{"compound": "Pb4CdTe5", "space_group": "C2/m", "system": "at 1.5 GPa", "method": "DFT-r2SCAN", "calculated minimum direct band gap [eV]": 1.251}
{"compound": "ClCsGeO6", "space_group": "P312, No. 149", "method": "r²SCAN0", "calculated minimum direct band gap [eV]": 5.480}
{"compound": "ordered Mo0.75W0.25Te2", "space_group": "Imm2, No. 44", "method": "vdW-DF-cx", "calculated minimum direct band gap [eV]": 0.948}
{"compound": "NaCd2InSe4", "space_group": "I-42m", "system": "on the lattice of AgCd2InSe4", "method": "HSE12s", "calculated minimum direct band gap [eV]": 2.229}